HSE06 run on m-hafnium oxide, Au interstitial, charge 0, spin 1/2, about C1 symmetry, nucleus: O with 4 Hf at 2.06 to 2.46 Å and 1 Au at 2.35 Å, 2.35 Å from the atom with the most spin (remark: this charge is never the stable one) finished: p-projected spin magnetization within the atom's PAW sphere = 0.061 electrons
HSE06 run on alpha-quartz silica (P3₂21), C substitutional on Si neighboring the O vacancy, charge -1, spin 1/2, about C1 symmetry, nucleus: O with 2 Si at 1.60 to 1.62 Å, 2.81 Å from the atom with the most spin finished: p-projected spin magnetization within the atom's PAW sphere = 0.012 electrons